PET-MAD-S 1.6 (machine-learned potential) predicts that trigonal In2Al5BN8 (P3m1, No. 156) has a cell volume per atom of 11.1 Å^3/atom.